DFT-HSE06 gives LaYPtCu (Amm2) a theoretical band-gap energy of 0.00 eV. DFT-r2SCAN gives RuCu (I4_1/amd) an electron-phonon resistivity at 300 K of 26.1 μΩ-cm. DFT-r2SCAN predicts that RbK3N4F2 (Cm) (at 5 GPa) has a maximum distance from Rb to its first-shell neighbors of 3.013 Å and a ΔV/V of -12.84 %. MACE-MPA-0 (machine-learned potential) gives Ca2PbSb2 (Immm) an E_form of -0.66 eV/atom. PBEsol+DMFT gives Mo3Cu (Pm-3n) a max. long-lived d moment (PM state) of 0.066 Bohr magnetons, a largest instantaneous d-shell moment m_inst of 1.765 Bohr magnetons and a quasiparticle mass enhancement 1/Z of 1.112. PET-OMAD-S (machine-learned potential) predicts that LaBS3 (C2/m) (remark: without LO-TO splitting) has a top zone-centre optical mode of 677 1/cm. DFT-PBEsol gives CaCdGe (P4/nmm) a lowest zone-centre optic mode frequency (negative when imaginary) of 85.38 1/cm. DFT-PBEsol predicts that ordered LaMo0.5W0.5N3 (Pm) has a Γ-point frequency of the computational cell's topmost phonon branch of 929.5 1/cm.